1. CdCl2, atomically thin sheet, two layers, parallel, Cl over a deeper Cl: PBE+D3(BJ) ionization energy 8.0 eV
2. CuAlO2 (P3m1): HSE06 hybrid DFT theoretical band gap 0.0 eV